compound, case, method, remark, ω_harm [cm^-1], harmonic wavenumber with deuterium substituted for hydrogen [cm^-1]
α-cristobalite SiO2(101) with 4.9 single silanols per nm², "band of the O-H stretch of weakly hydrogen-bonded OH bonded to Hf and Si (one mode per cell) at the reacting site after the step O-HfI3* + H2S → O-HfI2(SH)* + HI (earlier: HfI4 binds at O-H and loses I as HI), 1.6 nm² cell", r2SCAN+rVV10, such values missed their lab check in r2SCAN+rVV10; the product may have lower forms, 3600, 2621